When Mn on W's site beside an adatom of H in free-standing monolayer 2H-WSe2 is calculated with HSE (remark: the same atoms are lower as another defect; such sites, shapes and spins missed their lab check), the minimum Mn–Se distance for defect charge +1 is 2.42 Å, the Bader partial charge on the Mn atom, cell charge +1 is 0.98 e, the minimum H–Se distance for defect charge +1 is 1.48 Å, the vertical height of H above the outermost atomic layer of the monolayer, charge state +1 is 1.18 Å, the Bader partial charge on the H atom, cell charge +1 is -0.06 e and the minimum Mn–Se distance for defect charge 0 is 2.42 Å.